Calculations on Mg5Zn3O8 (R3m) (-0.75% biaxial strain in the (0001) plane) with rigid-ion Morse (force field) yield an energy difference ΔE with respect to the unstrained lattice of 1.227 meV atom⁻¹ and a mean in-plane stress (negative in compression) of -2.829 GPa.
With PET-OMat-S (machine-learned potential), we obtain for monoclinic osmium iron boride (OsFe3B4) (Pm) ((001) biaxial strain, ε_∥ = +2%, ε_⊥ = 0) an energy difference ΔE with respect to the unstrained lattice of 11.42 meV atom⁻¹ and a mean in-plane stress (negative in compression) of 10.12 GPa.
With MACE-MPA-0+D3(BJ) (machine-learned potential), we obtain for orthorhombic ordered Al2Hf0.5Ti0.5O5 (Amm2) (under biaxial strain of +2.4% in the (001) plane) an energy difference ΔE with respect to the unstrained lattice of 13.27 meV atom⁻¹ and a mean in-plane stress (negative in compression) of 7.994 GPa.
Calculations on triclinic ordered Sn0.5Si0.25Ge0.25O2 (P1) (under biaxial strain of +0.8% in the (010) plane) with DFT-PBEsol yield an energy difference ΔE with respect to the unstrained lattice of 0.325 meV atom⁻¹ and a mean in-plane stress (negative in compression) of 0.366 GPa.